transition-state theory on optB88-vdW//r2SCAN+rVV10 (no better than guessing on published processes) predicts that the initial uptake of RuO4 after the inhibitor benzotriazole (100 Pa; a layer with a one-molecule gap in each cell wherever it stays) on clean TiN(100) versus NH2/NH-terminated amorphous Si3N4 (4.3 and 4.3 nm⁻², respectively) (precursor at 10 Pa) (remark: r2SCAN+rVV10 missed its lab check on sticking probabilities; first steps on ideal surfaces, not a film's selectivity; one patch of a glass that a learned potential made; the slab has a lower form; this approach missed its lab check on selectivity; uptake on Si3N4 may be too low; uptake on TiN(100) is rough) has a log10 of the uptake rate on TiN(100) over that on Si3N4 (150 °C) of -0.2, a log10 of the uptake rate on TiN(100) over that on Si3N4 (250 °C) of -0.1 and a log10 of the uptake rate on TiN(100) over that on Si3N4 (350 °C) of 0.1.